Computed values

strontium bismuth scandium oxide (Sr₂BiScO₆) (P2₁/c, monoclinic), (001) face, on: anion
functional: r2SCAN
adsorption energy of H on an anion: -1.69 eV